PBEsol ΔSCF on r2SCAN+rVV10 geometries gives a C atom (bonded to 3 H and C; one of 3 alike) of intact adsorbed AlEt3 on SiO2 (amorphous, 4.1 surface OH per nm²) (surface coverage 0.69 nm⁻²) (remark: not checked against measurements; one small patch, and a learned potential made the glass; the surface is metastable, as it has a lower form; at best metastable, as a reacted form is lower) a C 1s XPS chemical shift vs. C bonded to 3 H and one C in gaseous triethylaluminium of -0.76 eV.